{"compound": "half-Heusler CoMnSb", "system": "(110)-oriented surface", "method": "r²SCAN", "work function Φ [eV]": 4.3}
{"compound": "hexagonal ordered Mn5Sn1.5Ge1.5", "space_group": "P-62m", "system": "(10-12)-oriented surface", "method": "r²SCAN", "work function Φ [eV]": 4.3}
{"compound": "orthorhombic Au2Ca", "space_group": "Imma", "system": "(011)-oriented surface", "method": "r²SCAN", "work function Φ [eV]": 3.8}
{"compound": "orthorhombic Nb2B3", "space_group": "Cmcm", "system": "(170)-oriented surface", "method": "r²SCAN", "work function Φ [eV]": 4.4}
{"compound": "orthorhombic AlTi3N", "space_group": "Cmcm", "system": "(011)-oriented surface", "method": "r²SCAN", "work function Φ [eV]": 3.8}
{"compound": "DyPd7Au4", "space_group": "P-1", "system": "(-121) surface", "method": "RPBE", "work function Φ [eV]": 4.6}
{"compound": "CuFeO3", "space_group": "R-3", "system": "(0001) surface", "method": "r2SCAN+U", "work function Φ [eV]": 6.0}
{"compound": "tetragonal Bi3In2K", "space_group": "P-421m", "system": "(101)-oriented surface", "method": "r2SCAN+rVV10", "work function Φ [eV]": 4.0}
{"compound": "rhombohedral Pt3Te8", "space_group": "R-3", "system": "(02-21)-oriented surface", "method": "r2SCAN+rVV10", "work function Φ [eV]": 4.8}
{"compound": "Zr5Si4", "space_group": "P41212", "system": "(103) surface", "method": "r²SCAN", "work function Φ [eV]": 3.6}
{"compound": "monoclinic RuNb2Ta3", "space_group": "C2/m", "system": "(11-2)-oriented surface", "method": "r²SCAN", "work function Φ [eV]": 4.5}
{"compound": "rock-salt YBi", "space_group": "Fm-3m", "system": "(001) surface", "method": "r2SCAN+rVV10", "work function Φ [eV]": 4.0}